[DFT-HSE06] cubic Cs2NaIrO6 (Fm-3m): ρ = 5.769 g/cc, average distance from each atom to its closest neighbor = 2.161 Å, unit-cell parameter a = 8.726 Å, Na-site bond length averaged over the 6 nearest neighbours = 2.523 Å
[DFT-HSE06] orthorhombic FeNi5 (Cmmm): frequency of the lowest Γ-point optical mode (negative values denote imaginary frequencies) = -204.5 cm-1
[rev-vdW-DF2] NbWGe2Si2 (P4mm): calculated band-gap energy = 0.00 eV
[DFT-PBEsol] tetragonal Mg2AgGaTe4 (I-42m), +1.5% uniaxial strain along [001] (remark: without LO-TO splitting): highest phonon wavenumber at q = 0 (without LO–TO splitting) = 261 cm-1